With r2SCAN+D3(BJ), we obtain for Ag substituting for Pd (10-fold site) in Pd2GeSi (P4mm) (1 in 16) an electronic density of states near the Fermi level (within about 0.4 eV) of 0.295 states/eV per atom.